Computed values

formula; space group; system; functional; remark; result
alpha-Al2O3; -; vacancy on the Al sublattice (VAl), charge +1, spin 1, about C1 symmetry, nucleus: O with 4 Al at 1.86 to 2.07 Å, 2.28 Å from the atom with the most spin; DD-PBE0 on HSE06 geometries; the state is in doubt; "¹⁷O A_iso -19.4 MHz; ¹⁷O dipolar hyperfine coupling T (A∥ = a_iso + 2T) -11.9 MHz; quadrupolar coupling constant χ of oxygen-17 3.37 MHz; site spin magnetisation (Voronoi-cell integration) 0.135 electrons"
free-standing (011) slab of polar orthorhombic (Pca21) HfO2 with 8 cation layers; -; P ∥ c, 2 × (O → 2 F) per face, 37 Å² cell; one-shot HSE06 on r2SCAN+rVV10 orbitals and geometries; "not checked against measurements; includes the effect of the field from its faces' net charge"; "excess energy normalised to surface area, averaged over both sides, taking the crystal and free HF and H2O at 0 K as zero -0.271 J/m^2; E_rel w.r.t. bulk monoclinic P21/c, HF(g) and H2O(g) at 0 K -6.6 meV per cation"
amorphous In-Ga-Zn oxide (In:Ga:Zn = 2:1:1); -; "O atom (bonded to 3 Ga; 2.87 Å from the defect) at interstitial H (charge -1; as a hydroxyl; nearest metals Ga at 2.4 Å, Zn at 2.6 Å, Ga at 2.6 Å, Ga at 2.6 Å and In at 2.9 Å)"; LAK on r2SCAN geometries; "such values missed their lab check; a learned potential made the glass; the structure isn't a minimum in HSE06; metals trap two of the electrons, and in HSE06 such forms are almost never as stable as charge +1; includes a lasting rearrangement of the glass"; ¹⁷O quadrupolar coupling constant C_Q 4.48 MHz
Ge(100)-(2×1), with one H on each dimer atom; -; band of the bend of GeH bonded to three Ge (2 modes per cell) at the reacting site before the step Ge-H* + HfCl4 → Ge-Cl* + HfHCl3, 1.3 nm² cell; DFT-PBEsol; not checked against measurements; infrared intensity per cell for polarization perpendicular to the surface 0.2 km/mol
an O vacancy with added F near the interface of amorphous Al2O3 on amorphous InGaZnO4; -; 0.7 Å into the amorphous InGaZnO4 from interface 2; hybrid DFT (HSE06); one site in one model; "total spin magnetization in charge state +1 0.00 Bohr magnetons; d(F–Al), shortest bond of the F atom, q = +1 1.724 Å; q_IAO(F), charge state +1 -0.51 e"
clean Mo(110); -; "surface Mo atom (bonded to 10 Mo, and to Si of the adsorbate; 0.1 Å above the adsorbate-free surface's top heavy atom) beside the adsorbed product of the step SiH2Cl2 → SiH2Cl* + Cl*, adsorbed at an areal density of 0.89/nm²"; PBEsol ΔSCF on r2SCAN+rVV10 geometries; "its lab check passed, but had no case like this; the product may have lower forms"; "molybdenum 3d5/2 electron binding energy below the Fermi level after calibration against a single experimental peak 227.64 eV; ΔBE(Mo 3d5/2) vs. the substrate peak -0.25 eV"
AlN(10-10), with one NH2 on each top Al and one H on each top N; -; "reaction N-AlMe2* + NH3 → N-AlMe(NH2)* + CH4 (co-reactant's ligand exchange; following N-H* + AlMe3 → N-AlMe2* + CH4; the grafted Al is bonded to one N and one NH2 of the surface), 0.93 nm² cell"; transition-state theory on RPBE//r2SCAN+rVV10; "r2SCAN+rVV10 missed its lab check on barriers; a higher saddle may lie on the way"; "log10 of the reaction rate per free site in s⁻¹ from the gas at 1 Torr and 100 °C -12.0; log10 of the reaction rate per free site in s⁻¹ from the gas at 1 Torr and 200 °C -8.8; log10 of the reaction rate per free site in s⁻¹ from the gas at 1 Torr and 300 °C -6.7; log10 of the reaction rate per free site in s⁻¹ from the gas at 1 Torr and 400 °C -5.2"
isolated neutral Br–Ru diatomic system; -; spin treatment: unrestricted, state: lowest found; scalar-relativistic r2SCAN; -; "expectation value of the total spin-squared operator S² at r = 1.3 Å 0.76; expectation value of the total spin-squared operator S² at r = 1.4 Å 0.76; expectation value of the total spin-squared operator S² at r = 1.5 Å 3.77; expectation value of the total spin-squared operator S² at r = 1.6 Å 3.77; expectation value of the total spin-squared operator S² at r = 1.8 Å 3.77; expectation value of the total spin-squared operator S² at r = 2 Å 3.77"
Si dangling bond backed by two O and one Si near the SiO2/Si(110) interface; -; 1.4 Å into the amorphous SiO2 from interface 1, total charge 0, reaction: Si• + HF → Si-F + H; RPBE; "one path at one site in one model; the released atom ends up bonded, not free; not checked against measurements"; "IS energy referenced to the separated reactants, neutral dangling bond and gas-phase HF 0.38 eV; formation energy of the final state from the neutral dangling bond and gas-phase HF -0.70 eV; reaction energy for infinitely separated reactants and products -0.21 eV"
TiSi; Pnma; O trapped at a vacancy of Ti, O next to 1 Si and 2 Ti, including the vacancy's formation, O taken from O2 gas, removed Ti referred to the pure element; PBEsol on rescaled r2SCAN geometries; not checked against measurements; "solution energy without ZPE correction 1.06 eV; zero-point-corrected dissolution energy (zero-point term from r²SCAN) 1.08 eV"
the gas-phase dissociation NHEt → CH2=NH + CH3; -; parent molecule: ethylaminyl radical; r2SCAN-D4//ωB97X-D3(BJ); not checked against measurements; BDE at 0 K 0.94 eV
amorphous MoO3 surface bearing 4.1 OH groups per square nanometer, a model of the native oxide on Mo metal; -; reaction O-H* + HfCpCl3 → O-Hf(C5H5)Cl2* + HCl (HfCpCl3 = trichloro(cyclopentadienyl)hafnium), 1.46 nm² supercell, gas pressure 10 Pa; transition-state theory on HSE06-D3(BJ)//r2SCAN+rVV10; "r2SCAN+rVV10 missed its lab check on sticking probabilities; one patch of a glass that a learned potential made"; "Arrhenius parameter Ea for the rate constant from the adsorbed state at 250 °C 0.40 eV; common logarithm of the forward reaction rate coefficient (per second, from the adsorbed state) at 250 °C 8.6; log10(k_rev/s⁻¹) at 250 °C 12.2; log10 of the reaction probability at 250 °C -3.4"